RPBE//rev-vdW-DF2 predicts that Ru(0001) with adsorbed CHCH(O)CHC (remark: the same calculation in rev-vdW-DF2 missed its lab check) has a formation energy (against CH4(g), H2O(g) and H2(g)) of 6.09 eV.